- trigonal BGaSb₂(11-20) (P3m1, No. 156), 6.0 Å film: PBEsol mean NN distance 2.232 Å, height difference between the highest and lowest nuclei in the film 4.629 Å, separation of the closest pair of atoms 1.689 Å
- monoclinic Cd₅HgS₆(010) (Cm, No. 8), 18.9 Å film: r2SCAN mean NN distance 2.518 Å, height difference between the highest and lowest nuclei in the film 17.10 Å, separation of the closest pair of atoms 2.466 Å
- orthorhombic O₂Si(010) (Pna2₁, No. 33), 14.2 Å film: PBE mean NN distance 1.607 Å, height difference between the highest and lowest nuclei in the film 13.28 Å, separation of the closest pair of atoms 1.524 Å
- cubic CuS₂(001) (Pa-3, No. 205), 5.7 Å film: PBEsol mean NN distance 2.157 Å, height difference between the highest and lowest nuclei in the film 4.092 Å, separation of the closest pair of atoms 2.062 Å
- orthorhombic ordered TaAs₀.₅P₀.₅(100) (Imm2, No. 44), 5.1 Å film: PBE mean NN distance 2.494 Å, height difference between the highest and lowest nuclei in the film 3.776 Å, separation of the closest pair of atoms 2.361 Å
- trigonal CSSc₂(11-20) (P3m1, No. 156), 5.7 Å film: PBE mean NN distance 2.161 Å, height difference between the highest and lowest nuclei in the film 4.333 Å, separation of the closest pair of atoms 1.980 Å
- monoclinic ordered In₀.₅Sc₀.₅N(010) (Cm, No. 8), 7.1 Å film: PBEsol mean NN distance 2.052 Å, height difference between the highest and lowest nuclei in the film 5.337 Å, separation of the closest pair of atoms 1.967 Å
- face-centered cubic Co(111), 10.2 Å film: PBE mean NN distance 2.448 Å, height difference between the highest and lowest nuclei in the film 8.056 Å, separation of the closest pair of atoms 2.439 Å
- orthorhombic Ni₂RuSi₆(001) (Immm, No. 71), 11.6 Å film: PBEsol mean NN distance 2.348 Å, height difference between the highest and lowest nuclei in the film 9.882 Å, separation of the closest pair of atoms 2.310 Å
- 2-MnP₄(010), 10.7 Å film: PBEsol (remark: doubtful) mean NN distance 2.188 Å, height difference between the highest and lowest nuclei in the film 8.986 Å, separation of the closest pair of atoms 2.116 Å
- fcc Pd(110), 9.6 Å film: PBEsol mean NN distance 2.681 Å, height difference between the highest and lowest nuclei in the film 8.056 Å, separation of the closest pair of atoms 2.667 Å
- orthorhombic O₂Rb₂Sn(100) (P2₁2₁2₁, No. 19), 5.9 Å film: PBE mean NN distance 2.359 Å, height difference between the highest and lowest nuclei in the film 3.192 Å, separation of the closest pair of atoms 2.024 Å
- PtNiAl3 (P3m1), (11-20) surface, 4.1 Å film: PBE mean NN distance 2.493 Å, height difference between the highest and lowest nuclei in the film 2.175 Å, separation of the closest pair of atoms 2.478 Å
- TiNiGe2 (Pmn21), (100) surface, 3.9 Å film: PBEsol mean NN distance 2.435 Å, height difference between the highest and lowest nuclei in the film 2.799 Å, separation of the closest pair of atoms 2.400 Å
- orthorhombic Ag₂CuSn(100) (Pmn2₁, No. 31), 6.9 Å film: PBEsol mean NN distance 2.787 Å, height difference between the highest and lowest nuclei in the film 4.946 Å, separation of the closest pair of atoms 2.731 Å
- NbSTe (R3m), sheet, 1 layer: PBE+D3(BJ) mean NN distance 2.578 Å, vertical height h between the lowest and highest atoms 3.388 Å, a-axis lattice constant 3.482 Å